hexagonal KLaO2 [P63/mmc, No. 194] by DFT-r2SCAN => heat of formation -2.9 eV per atom
cubic PtTi [P213, No. 198] by rVV10 (remark: doubtful: it includes the strain energy of another functional's geometry) => heat of formation -0.7 eV per atom
rhombohedral In3Ga4N3As4 [R3m, No. 160] by DFT-r2SCAN => heat of formation -0.1 eV per atom
rhombohedral ordered Ge1.5Si1.5N4 [R3, No. 146] by AM05 (remark: doubtful: it includes the strain energy of another functional's geometry) => heat of formation -0.6 eV per atom
tetragonal W3Pt2Ni [P4/mmm, No. 123] by DFT-HSE06 => heat of formation -0.1 eV per atom
Cr7Ga [I4/mmm] by SevenNet-0 (machine-learned potential) => heat of formation 0.0 eV per atom
hexagonal TaAu3 [P-6m2, No. 187] by RPA@r2SCAN (remark: doubtful: it includes the strain energy of another functional's geometry) => heat of formation 0.0 eV per atom
rhombohedral Fe3Cu3C2 [R32, No. 155] by DFT-r2SCAN (remark: doubtful: it includes the strain energy of another functional's geometry) => heat of formation 0.4 eV per atom
KBrI6 [R-3m] by DFT (LDA) (remark: doubtful: it relaxed to a cell whose proportions differ from the given one's by over 8%) => heat of formation -0.8 eV per atom
orthorhombic Cs3VO2S2 [Imm2, No. 44] by DFT-PBEsol => heat of formation -1.7 eV per atom
orthorhombic TiNbRu2Co2 [Imm2, No. 44] by DFT-HSE06 => heat of formation 0.1 eV per atom
monoclinic Sn2ZnO2Cl2 [C2/m, No. 12] by SevenNet-l3i5 (machine-learned potential) (remark: doubtful: it includes the strain energy of another functional's geometry) => heat of formation -1.2 eV per atom
rhombohedral Sr3V2O8 [R-3m, No. 166] by DFT-PBEsol => heat of formation -3.0 eV per atom
La2NiZn3 [Pmm2] by DFT-PBEsol => heat of formation -0.3 eV per atom
tetragonal SrIr2Si2 [I4/mmm, No. 139] by DFT-PBEsol => heat of formation -0.9 eV per atom
monoclinic Rh3ReAs4 [Pm, No. 6] by DFT-r2SCAN => heat of formation -0.4 eV per atom